First-principles data

BaMgAu2In [I-4m2]
functional: r2SCAN meta-GGA
per-atom electron population of the occupied In(5p) states: 2.8
centroid of the occupied In 5p PDOS (EF = 0): -2.77 eV

Sn4PdNi [P4/mmm]
functional: r2SCAN meta-GGA
per-atom electron population of the occupied Sn(5p) states: 2.6
centroid of the occupied Sn 5p PDOS (EF = 0): -3.78 eV

CsGe3TaO9 [P-6c2]
functional: r2SCAN meta-GGA
per-atom electron population of the occupied Ta(5d) states: 2.3
occupied Ta 5d band center relative to the valence band maximum: -3.56 eV
per-atom electron population of the occupied O(2p) states: 5.0
occupied O 2p band center relative to the valence band maximum: -2.28 eV

MoAc3O6Cl3 [P63/m]
functional: r2SCAN meta-GGA
per-atom electron population of the occupied Ac(6d) states: 1.1
occupied Ac 6d band center relative to the valence band maximum: -2.43 eV
per-atom electron population of the occupied Ac(5f) states: 0.4
occupied Ac 5f band center relative to the valence band maximum: -1.82 eV
per-atom electron population of the occupied Mo(4d) states: 3.3
occupied Mo 4d band center relative to the valence band maximum: -4.04 eV

SnInNaSe4 [I-4]
functional: r2SCAN+rVV10
per-atom electron population of the occupied In(5s) states: 1.0
occupied In 5s band center relative to the valence band maximum: -5.58 eV
per-atom electron population of the occupied In(5p) states: 1.6
per-atom electron population of the occupied Sn(5s) states: 1.2
occupied Sn 5s band center relative to the valence band maximum: -7.38 eV
per-atom electron population of the occupied Sn(5p) states: 2.1

Y3CSb [P4/mbm]
functional: r2SCAN meta-GGA
per-atom electron population of the occupied Y(4d) states: 2.1
per-atom electron population of the occupied C(2p) states: 3.4
centroid of the occupied C 2p PDOS (EF = 0): -2.58 eV
per-atom electron population of the occupied Sb(5s) states: 1.5
centroid of the occupied Sb 5s PDOS (EF = 0): -10.24 eV
per-atom electron population of the occupied Sb(5p) states: 3.8

BiFe2Y5 [I4/mcm]
functional: r2SCAN meta-GGA
per-atom electron population of the occupied Y(4d) states: 2.1
centroid of the occupied Y 4d PDOS (EF = 0): -1.63 eV
per-atom electron population of the occupied Fe(3d) states: 6.7
centroid of the occupied Fe 3d PDOS (EF = 0): -2.49 eV
per-atom electron population of the occupied Bi(6s) states: 1.6
centroid of the occupied Bi 6s PDOS (EF = 0): -11.43 eV

Rb3K3HgBr8 [R-3m]
functional: r2SCAN+rVV10
per-atom electron population of the occupied Rb(4p) states: 6.0
occupied Rb 4p band center relative to the valence band maximum: -9.15 eV
per-atom electron population of the occupied K(3p) states: 6.0
occupied K 3p band center relative to the valence band maximum: -11.81 eV
per-atom electron population of the occupied Hg(5d) states: 10
occupied Hg 5d band center relative to the valence band maximum: -5.04 eV

SnIn3Zn4Sr2 [P-4m2]
functional: r2SCAN meta-GGA
per-atom electron population of the occupied Sn(5s) states: 1.6
centroid of the occupied Sn 5s PDOS (EF = 0): -7.32 eV
per-atom electron population of the occupied Sn(5p) states: 3.3
centroid of the occupied Sn 5p PDOS (EF = 0): -2.93 eV

Ti4CrCo10Ge5 [R-3m]
functional: r2SCAN meta-GGA
per-atom electron population of the occupied Ge(4s) states: 1.4
centroid of the occupied Ge 4s PDOS (EF = 0): -10.22 eV
per-atom electron population of the occupied Ge(4p) states: 3.3
centroid of the occupied Ge 4p PDOS (EF = 0): -4.57 eV

InNi2Sc [P63/mmc]
functional: r2SCAN meta-GGA
per-atom electron population of the occupied Sc(3d) states: 1.9
centroid of the occupied Sc 3d PDOS (EF = 0): -2.17 eV
per-atom electron population of the occupied Ni(3d) states: 8.9
centroid of the occupied Ni 3d PDOS (EF = 0): -1.77 eV
per-atom electron population of the occupied In(5s) states: 1.2
centroid of the occupied In 5s PDOS (EF = 0): -6.37 eV

SnTl8O6 [R-3]
functional: r2SCAN+rVV10
per-atom electron population of the occupied Sn(5p) states: 0.9
occupied Sn 5p band center relative to the valence band maximum: -3.84 eV
per-atom electron population of the occupied O(2p) states: 4.9
occupied O 2p band center relative to the valence band maximum: -2.40 eV

GdYZr2Sb2 [I4mm]
functional: r2SCAN+rVV10
per-atom electron population of the occupied Gd(5d) states: 2.3
centroid of the occupied Gd 5d PDOS (EF = 0): -2.16 eV
per-atom electron population of the occupied Gd(4f) states: 7.0
centroid of the occupied Gd 4f PDOS (EF = 0): -5.63 eV
per-atom electron population of the occupied Y(4d) states: 2.2
centroid of the occupied Y 4d PDOS (EF = 0): -2.11 eV

Mo2GaAgO8 [P-3m1]
functional: r2SCAN meta-GGA
per-atom electron population of the occupied Ag(4d) states: 9.9
occupied Ag 4d band center relative to the valence band maximum: -0.88 eV
per-atom electron population of the occupied Ga(4s) states: 0.4
occupied Ga 4s band center relative to the valence band maximum: -7.24 eV
per-atom electron population of the occupied Ga(4p) states: 0.7
occupied Ga 4p band center relative to the valence band maximum: -5.21 eV

PdK2Cl4F2 [I4/mmm]
functional: r2SCAN meta-GGA
per-atom electron population of the occupied F(2p) states: 5.6
occupied F 2p band center relative to the valence band maximum: -2.44 eV

C8H10N4NiO6 [P21/c]
functional: r2SCAN+rVV10
per-atom electron population of the occupied Ni(3d) states: 8.3
occupied Ni 3d band center relative to the valence band maximum: -1.26 eV
per-atom electron population of the occupied C(2p) states: 2.4
occupied C 2p band center relative to the valence band maximum: -5.97 eV
per-atom electron population of the occupied O(2p) states: 4.8
occupied O 2p band center relative to the valence band maximum: -4.25 eV